{"compound": "monoclinic GaSc₂Cu₃O₆", "space_group": "C2/m", "method": "PET-OMAD-S (machine-learned potential)", "B_0 [GPa]": 149}
{"compound": "tetragonal BiAg₂Mg₂Sb", "space_group": "P4̄m2", "method": "GGA-PBEsol", "B_0 [GPa]": 63}
{"compound": "ilmenite-type MgGeO₃", "space_group": "R3̄", "method": "PET-OMAD-S (machine-learned potential)", "B_0 [GPa]": 174, "experimental value": "bulk modulus = 187 GPa (ilmenite, cubic-anvil XRD)"}
{"compound": "cubic SnMg₈Si₃", "space_group": "Pm3̄m", "method": "GGA-PBEsol", "B_0 [GPa]": 53}
{"compound": "tetragonal Ta₂HfC₃", "space_group": "I4/mmm", "method": "GGA-PBEsol", "B_0 [GPa]": 315}
{"compound": "cubic V", "space_group": "Im3̄m", "method": "r2SCAN meta-GGA", "B_0 [GPa]": 194, "experimental value": "bulk modulus = 158 GPa"}
{"compound": "GaAl3Sb4", "space_group": "P-4m2", "method": "PET-OMAD-S (machine-learned potential)", "B_0 [GPa]": 47}
{"compound": "CuAu-ordered AlGaAs₂", "system": "+1.6% [001] uniaxial strain", "method": "GGA-PBEsol", "B_0 [GPa]": 69}